DFT results

Calculations on La4GeCBi (Cmcm) with r²SCAN yield a formation energy per atom of -0.72 eV atom⁻¹.
With r²SCAN, we obtain for NbIr2Zn (I4/mmm) a bare Drude plasma energy of 5.48 eV, a smallest principal Drude plasma energy ħω_p of 3.35 eV, a lowest-energy plasmon of 14.20 eV, a solar absorptance of an opaque sample of 43 %, a daylight transmittance of a 10 nm film of 16 % and a spectral width of the indefinite-permittivity range of 0.72 eV.
With r2SCAN+rVV10, we obtain for Rb3Sn4Br12 (Im-3) a DOS at EF with SOC of 0.14 per eV per atom.
With r2SCAN+rVV10, we obtain for K2AgU3S8 (Cm) a minimum silver–sulfur bond distance d_min of 2.57 angstrom, a minimum uranium–sulfur bond distance d_min of 2.64 angstrom and a minimum potassium–sulfur bond distance d_min of 3.13 angstrom.
With r²SCAN, we obtain for Sc5Ni9Si7 (P-6) a bare plasma frequency ωpl of 1.32 eV, a root mean square (RMS) electron velocity on the Fermi surface of 1.64 ×10⁵ m/s, a ρ0 × λ of 50.3 ×10⁻¹⁶ Ω m², an ωp,min of 1.20 eV, a ħω_p (max) of 1.53 eV and a ρλ along the most favorable axis of 36.8 ×10⁻¹⁶ Ω m².
Calculations on PdTi3S6 (R-3) with r²SCAN yield an ε″ (interband, 0.5 eV) of 29, an ε″ (interband, 0.75 eV) of 24, an ε″ (interband, 1 eV) of 23, an ε″ (interband, 1.25 eV) of 15, an ε″ (interband, 1.5 eV) of 11 and an ε″ (interband, 2 eV) of 13.
Calculations on SrLa3Mn3CrO12 (R3) with r2SCAN+U yield an onset of opposite-spin states below the top of the valence band of 0.80 eV and an onset of opposite-spin states above the bottom of the conduction band of 1.57 eV.
Calculations on Mg4Al5 (P63/mmc) with r²SCAN yield a CIELAB lightness L* of 91, an a* of 0.00, a b* of 2 and a C* of 2.
With r²SCAN, we obtain for Nb4FeBi2 (I4/mcm) a size of the spin moment per iron atom with spin-orbit interaction included of 2.45 μ_B.
Calculations on CsCuHfTe3 (P21/m) with r2SCAN+rVV10 yield a minimum copper–tellurium bond distance d_min of 2.61 angstrom, a minimum hafnium–tellurium bond distance d_min of 2.79 angstrom and a minimum cesium–tellurium bond distance d_min of 3.74 angstrom.
Calculations on Ba4As2S (Fd-3m) with r2SCAN+rVV10 shifted to the HSE06 gap yield a linear absorption coefficient (direct transitions, 589 nm) of 0.90 per μm and a limiting efficiency of a 0.5-micrometre-thick solar cell based on the direct absorption spectrum of 21.9 %.
Calculations on Zr3Ru2In (P4/mmm) with r²SCAN (remark: metallic, and in good metals electrons carry most of the heat) yield a Pugh's ductility index (B/G) of 2.15, a longitudinal wave velocity of 5.08 km/s, a transverse wave speed cT of 2.72 km/s, a vm of 3.04 km/s, a ΘD of 339 K and a κ_min of 0.82 W/m·K.
Calculations on SrY2Zn3 (P4/mmm) with r²SCAN yield a formation energy per atom of -0.31 eV atom⁻¹.
With r2SCAN+rVV10, we obtain for ordered Sb2Se1.5S1.5 (Pmc21) a Pugh's ductility index (B/G) of 1.83, a longitudinal wave velocity of 3.15 km/s, a transverse wave speed cT of 1.77 km/s, a vm of 1.97 km/s, a ΘD of 198 K and a κ_min of 0.43 W/m·K.
With r2SCAN+rVV10, we obtain for CsSrAsS4 (P21/m) an energy above the convex hull of 0.0 meV/atom, a cohesive energy Ec of 3.83 eV atom⁻¹ and a ρ of 3.44 g cm⁻³.
With r²SCAN, we obtain for CuTeF6 (P-1) a rigidity modulus of 16.6 GPa, a Young's modulus of elasticity of 37.2 GPa, a Poisson's coefficient ν of 0.12, a ρ of 4.39 g cm⁻³, a B of 12.1 GPa and a universal elastic anisotropy index of 4.5.